{"formula": "Al1 In2 N8 Sc5", "sg": "P2", "xc": "DFT (PBE)", "remark": "doubtful: it includes the strain energy of another functional's geometry", "ΔH_mix relative to Sc5Al3N8 (Cmm2) and Sc5In3N8 (Cmm2) [meV per atom]": 16.66}